Computed values

1. a-SiO2 with 4.1 F/nm², etch step (*O)2SiF2 + F(g) → (*O)SiF3 + *O• (F• breaking the Si-O back bond, from the Si side), Si site with initial d(Si–F) = 1.56, 1.58 Å and d(Si–O) = 1.60, 1.61 Å, 1.45 nm² supercell: HSE06-D3(BJ)//r²SCAN+rVV10 with a CCSD(T) cluster correction (remark: not checked against measurements; one patch of a glass that a learned potential made; one site of one small amorphous model; the surface is metastable, as it has a lower form) binding energy of the reactant on the surface before reaction (negative if bound) 0.05 eV, reaction energy referenced to the separated reactants -0.27 eV